Simulation summary

formula; case; functional; remark; RA_doped − RA_clean [fΩ m²]; area-specific resistance [fΩ m²]; mean electron reflectivity [%]; ballistic Landauer conductance per unit area [×10¹⁵ S/m²]
Ni at the Σ3 (111)[1-10] symmetric tilt grain boundary (coherent twin) in fcc Rh; substituting for Rh, 1.33 solute atoms per nm²; r2SCAN + Landauer transport; "this method missed its lab check on pure metals' clean boundaries; what a magnetic solute adds depends strongly on the functional; the functionals differ on the solute's moment; may not be converged"; 0.0385; 0.112; 19.9; 1.772